Computed values

Within hybrid DFT (HSE06), a Ta interstitial (Taᵢ) in wolframite InTaO₄ in P2/c, no. 13 (remark: further charges may be stable) is found to have a transition level above valence band (+5/+3) of 3.08 eV, a transition level below conduction band (+5/+3) of 2.22 eV, a transition level above valence band (+3/+2) of 3.96 eV, a transition level below conduction band (+3/+2) of 1.34 eV, a transition level above valence band (+2/+1) of 4.01 eV and a transition level below conduction band (+2/+1) of 1.29 eV.